[r²SCAN] Re3Os4Pt (P-6m2): bulk modulus B = 402 GPa
[r2SCAN+U] ZnMnO2 (I-42d, #122): formation energy from the elements = -1.8 eV atom⁻¹